| Formula | Symmetry | Method | Result |
|---|---|---|---|
| C16H12O9 | P-1 | r²SCAN+rVV10 | H–O nearest-neighbor distance 0.98 Å; C–H nearest-neighbor distance 1.08 Å; C–O nearest-neighbor distance 1.22 Å; shortest C–C distance 1.38 Å |
| InGaBi | I4mm | r²SCAN+rVV10 | CIELAB lightness 93; CIELAB a* -1; CIELAB b* -2; C*ab 2 |
| monoclinic FrAl5S8 | C2/m, #12 | r²SCAN | electron m* at 16° relative to the a–b plane normal 0.52 m₀; electron effective mass along the b axis 0.61 m₀; electron effective mass me* at 16° from a 0.85 m₀ |
| orthorhombic Sr2Ge3 | Cmcm, #63 | r²SCAN | DOS(EF) 0.43 per eV per atom |